r2SCAN run on low-density amorphous InGaZnO4 (5.53 g/cm³), Ga atom (neighbours O at 1.86, 1.91, 2.02 and 2.05 Å; H at 1.72 Å; nearest metal Zn at 2.63 Å; 1.72 Å from the defect) at an O vacancy holding one H (charge +1; as H on metal; the missing O was bonded to 1 Ga and 3 Zn; nearest metals Ga at 1.9 Å, Zn at 2.1 Å, Zn at 2.7 Å, Zn at 3.3 Å and Zn at 3.4 Å) (remark: such values missed their lab check; a learned potential made the glass) finished: ⁷¹Ga QCC (C_Q) = -20.3 MHz, η (EFG) = 0.37